Calculated properties

Crystal & Space group & Case & Functional & Remark & Result \\
\hline
SiO2 & P6322 & +2.4% uniaxial strain along [0001], other dimensions held & SCAN+rVV10 & - & strain energy 7.314 meV atom⁻¹; longitudinal stress in uniaxial tension (+) or compression (−) 5.601 GPa \\
Sr₂ScNbO₆ & #12 & +3.6% shear strain between [001] and [010] & DFT-PBEsol & - & strain energy 2.276 meV atom⁻¹; shear stress 1.806 GPa \\
KLa2NbO6 & C2/m & +2% biaxial strain in the (001) plane, other dimensions held & DFT-PBEsol & - & strain energy 8.922 meV atom⁻¹; mean in-plane stress σ∥ (positive = tensile) 4.354 GPa \\
Se₄O₉ & #148 & -3% biaxial strain in the (0001) plane & optB88-vdW & - & strain energy 14.06 meV atom⁻¹; mean in-plane stress σ∥ (positive = tensile) -6.058 GPa \\
CuAgGeS₂Te & #8 & -1.5% biaxial strain in the (010) plane & N12 & - & strain energy 3.870 meV atom⁻¹; mean in-plane stress σ∥ (positive = tensile) -1.650 GPa \\
RbCdYBr₅Cl & #1 & +2% uniaxial strain along [001] & DFT-PBEsol & - & strain energy 0.291 meV atom⁻¹; longitudinal stress in uniaxial tension (+) or compression (−) 0.129 GPa \\
3R-WS₂ & #160 & +1.5% biaxial strain in the (0001) plane & PET-OMat-S+D3(BJ) (machine-learned potential) & - & strain energy 6.283 meV atom⁻¹; mean in-plane stress σ∥ (positive = tensile) 3.814 GPa \\
cubic KTaO₃ & - & +0.75% biaxial strain in the (110) plane & DFT-PBEsol & - & strain energy 1.631 meV atom⁻¹; mean in-plane stress σ∥ (positive = tensile) 2.957 GPa \\
NaBiHf₂O₆ & #146 & +3% uniaxial strain along [11-20], other dimensions held & MACE-MPA-0 (machine-learned potential) & - & strain energy 8.321 meV atom⁻¹; longitudinal stress in uniaxial tension (+) or compression (−) 6.146 GPa \\
ordered Hg₀.₅Mg₀.₅Se & #26 & +3.6% biaxial strain in the (001) plane, other dimensions held & DFT (r2SCAN) & - & strain energy 23.36 meV atom⁻¹; mean in-plane stress σ∥ (positive = tensile) 3.459 GPa \\
FeB-type MnB & Pnma & +2% biaxial strain in the (100) plane, other dimensions held & hybrid DFT (HSE06) & doubtful & strain energy 9.491 meV atom⁻¹; mean in-plane stress σ∥ (positive = tensile) 7.636 GPa \\
3R-MoSe₂ & - & +0.75% uniaxial strain along [11-20] & GFN1-xTB (tight binding) & - & strain energy 0.419 meV atom⁻¹; longitudinal stress in uniaxial tension (+) or compression (−) 0.869 GPa \\
BaYCuSe₃ & #63 & -3% biaxial strain in the (001) plane, other dimensions held & PET-MAD-S 1.6 (machine-learned potential) & - & strain energy 18.54 meV atom⁻¹; mean in-plane stress σ∥ (positive = tensile) -4.082 GPa \\
Cs₂SnCl₂I₂ & #139 & +1.6% biaxial strain in the (100) plane & DFT (r2SCAN) & - & strain energy 2.145 meV atom⁻¹; mean in-plane stress σ∥ (positive = tensile) 0.478 GPa \\
AlB₂N₃ & #186 & -0.5% biaxial strain in the (0001) plane & PET-OMat-S (machine-learned potential) & - & strain energy 0.802 meV atom⁻¹; mean in-plane stress σ∥ (positive = tensile) -3.463 GPa \\
ordered Cd₀.₂₅Zn₀.₇₅Se₀.₇₅Te₀.₂₅ & #156 & -0.75% uniaxial strain along [11-20] & SevenNet-0 (machine-learned potential) & - & strain energy 0.166 meV atom⁻¹; longitudinal stress in uniaxial tension (+) or compression (−) -0.255 GPa \\
Mo₂ReSSe₅ & #8 & -2.4% biaxial strain in the (001) plane & r²SCAN+D3(BJ) & doubtful: two programs disagree under rVV10 & strain energy 11.65 meV atom⁻¹ \\
MoZn₂Al & #123 & +4.5% shear strain between [100] and [001] & PET-OMAD-S (machine-learned potential) & - & strain energy 9.252 meV atom⁻¹; shear stress 4.656 GPa \\
PtO2 & P63mc & +2% biaxial strain in the (0001) plane & PET-OMat-S+D3(BJ) (machine-learned potential) & - & strain energy 12.24 meV atom⁻¹; mean in-plane stress σ∥ (positive = tensile) 8.109 GPa \\
chalcopyrite-type CuPN₂ & - & -0.8% biaxial strain in the (110) plane & r²SCAN+D3(BJ) & - & strain energy 1.682 meV atom⁻¹; mean in-plane stress σ∥ (positive = tensile) -3.595 GPa \\
ordered Zn₀.₅Cd₀.₅P₂ & #7 & +1.5% shear strain between [010] and [001] & PBEsol+D3(BJ) & - & strain energy 0.510 meV atom⁻¹; shear stress 0.533 GPa \\
Ga₂BAs₃ & #119 & +3% biaxial strain in the (001) plane, other dimensions held & PET-MAD-S 1.6+D3(BJ) (machine-learned potential) & - & strain energy 19.47 meV atom⁻¹; mean in-plane stress σ∥ (positive = tensile) 5.082 GPa \\
Hf₃Si₂ & #127 & -2% biaxial strain in the (110) plane & MACE-MPA-0 (machine-learned potential) & - & strain energy 13.05 meV atom⁻¹; mean in-plane stress σ∥ (positive = tensile) -6.131 GPa \\
L1₂-ordered Pt₃Ag & - & +2% uniaxial strain along [110] & EAM (force field) & - & strain energy 3.178 meV atom⁻¹; longitudinal stress in uniaxial tension (+) or compression (−) 3.189 GPa \\
SrAl₂S₄ & #97 & +1.6% biaxial strain in the (110) plane, other dimensions held & DFT-PBEsol & - & strain energy 3.949 meV atom⁻¹; mean in-plane stress σ∥ (positive = tensile) 1.675 GPa \\
Ge₂Si & #156 & -1.5% biaxial strain in the (0001) plane & DFT-PBEsol & - & strain energy 5.897 meV atom⁻¹; mean in-plane stress σ∥ (positive = tensile) -2.960 GPa \\
NaLuO₂ & #194 & +2% uniaxial strain along [1-100], other dimensions held & PET-OMAD-S (machine-learned potential) & - & strain energy 4.375 meV atom⁻¹; longitudinal stress in uniaxial tension (+) or compression (−) 5.228 GPa \\
Pb4SnS3Se2 & Imm2 & -3% biaxial strain in the (100) plane & rev-vdW-DF2 & - & strain energy 16.27 meV atom⁻¹; mean in-plane stress σ∥ (positive = tensile) -3.200 GPa \\
Mg2CdZnSe4 & Cm & +1.6% biaxial strain in the (001) plane, other dimensions held & MACE-MPA-0 (machine-learned potential) & - & strain energy 4.308 meV atom⁻¹; mean in-plane stress σ∥ (positive = tensile) 1.544 GPa \\
BaTa₂O₆ & #162 & -0.8% biaxial strain in the (0001) plane & PET-OMat-S (machine-learned potential) & - & strain energy 1.723 meV atom⁻¹; mean in-plane stress σ∥ (positive = tensile) -2.146 GPa \\
HP-Bi₂O₃ & - & +1.6% biaxial strain in the (0001) plane, other dimensions held & DFT-PBEsol & - & strain energy 2.912 meV atom⁻¹; mean in-plane stress σ∥ (positive = tensile) 1.778 GPa \\
Mg₂ZnAs₂ & #156 & -0.75% biaxial strain in the (0001) plane & PET-MAD-S 1.6 (machine-learned potential) & - & strain energy 1.052 meV atom⁻¹; mean in-plane stress σ∥ (positive = tensile) -1.146 GPa \\